Compound  Space group  System  Theory  Remark  Result
SnGeC₂  Amm2, no. 38  -  PET-OMat-S (machine-learned potential)  -  E_mix (ref. GeC and SnC, both Cmmm) 45.87 meV per atom
CaGeP₂O₈  C2/c, no. 15  point defect V_Ca×, 48-site supercell  DFT-PBEsol  doubtful: the cell isn't fully relaxed  total spin magnetic moment of the cell 1.348 μ_B; max. atomic spin moment m_s 0.174 μ_B
Ca3Cu2O5  Immm  (010) surface, 5.7 Å film  optPBE-vdW  -  electron affinity χ 3.92 eV
Pd₃NiSe₆  R3, no. 146  -  DFT (r2SCAN)  -  density of states within about 0.4 eV of the Fermi energy 0.513 states/eV per atom
Y₃Sb₂Te  -  (10-10) slab, slab thickness ca. 11 Å, Miller indices {211} referred to the underlying cubic lattice  rev-vdW-DF2  -  workfunction 3.99 eV
HfZr₂Fe₂Co₇  C2, no. 5  -  PET-OMat-S (machine-learned potential)  -  mean atomic volume 13.3 Å3/atom
ScZr₂Bi  Cmcm, no. 63  -  N12  doubtful: it includes the strain energy of another functional's geometry  formation energy -0.37 eV/atom
Ba₂YSnO₆  Fm-3m, no. 225  -  hybrid DFT (HSE06)  -  density of states within about 0.4 eV of the Fermi energy 0.616 states/eV per atom